| crystal | symmetry | case | experiment | method | remark | formation energy [eV per atom] |
|---|---|---|---|---|---|---|
| triclinic C22H12Se4 | #2 | - | - | HSE06+D3(BJ) | - | 0.11 |
| rhombohedral Cd4SnSe5 | #166 | - | - | r2SCAN | - | -0.60 |
| orthorhombic YSeCl | #59 | - | - | RPA@r²SCAN | - | -2.35 |
| C10H6Br2AuI4N2 | P-1 | - | - | MS-PBEl | doubtful: it includes the strain energy of another functional's geometry | 0.09 |
| tetragonal LiIn2AsS2 | #119 | - | - | HSE06 | doubtful: it includes the strain energy of another functional's geometry | -0.80 |
| monoclinic Zr3CoBi | #11 | - | - | PBEsol | - | -0.39 |
| tetragonal V5Al4 | #139 | - | - | PBEsol | - | -0.16 |
| hexagonal Y3Au2Cd3 | #189 | - | - | SCAN | doubtful: it includes the strain energy of another functional's geometry | -0.78 |
| Ir7Sn | Fm-3m | - | - | LAK | doubtful: it includes the strain energy of another functional's geometry | 0.02 |
| tetragonal Mn2FeNi2CoAl2 | #115 | - | - | PET-OMat-S (machine-learned potential) | - | -0.34 |
| tetragonal ordered PdPtSi0.75Ge0.25 | #107 | - | - | r2SCAN | - | -0.61 |
| tetragonal ordered Hf0.5Ti0.5PtCuIn | #82 | - | - | BEEF-vdW | - | -0.40 |
| orthorhombic ordered Ga0.8Al0.2Sb0.4As0.6 | #44 | - | - | PBEsol | - | -0.22 |
| C6H3I2NSe3 | P-1 | - | - | SevenNet-l3i5 (machine-learned potential) | doubtful: it includes the strain energy of another functional's geometry | 0.20 |
| tetragonal Fe4Pd4Pt5 | #87 | - | - | PET-OMat-S (machine-learned potential) | - | -0.18 |
| monoclinic titanium orthosilicate (TiSiO4) | #4 | - | - | PBEsol | - | -2.93 |
| monoclinic Ag2GeS3 | #9 | - | Ag2GeS3 (Cmc21): formation enthalpy = -198 kJ/mol, or -0.342 eV/atom (298 K, EMF) | WC | doubtful: it includes the strain energy of another functional's geometry | -0.22 |
| hexagonal La3CuSnSe7 | #173 | - | - | AM05 | doubtful: it includes the strain energy of another functional's geometry | -1.42 |
| cubic LiMgPtPb | #216 | - | - | PBEsol | - | -0.49 |
| trigonal In4B2P3As3 | #156 | - | - | SCAN | - | 0.05 |
| tetragonal LaFeSnN | #129 | ferromagnetically ordered | - | r2SCAN | - | -0.63 |
| orthorhombic NiRuAl3 | #65 | - | - | PBEsol | - | -0.57 |
| triclinic CuAsN2 | #1 | - | - | PET-MAD-S 1.6 (machine-learned potential) | - | 0.56 |
| rhombohedral SrBi2S4 | #166 | - | - | rev-vdW-DF2 | - | -0.98 |